First-principles data

K2CaUSe4 (P2/m) was studied in r2SCAN+rVV10, where its electron mass (along b) equals 2.1 m_e and its electron mass (along a) equals 2.6 m_e.
LiAuCl4 (C2/c) was studied in r2SCAN+rVV10, where its electron mass (at 10° from c) equals 0.83 m_e, its electron mass (at 10° from the normal to the bc plane) equals 0.95 m_e and its electron mass (along b) equals 3.3 m_e.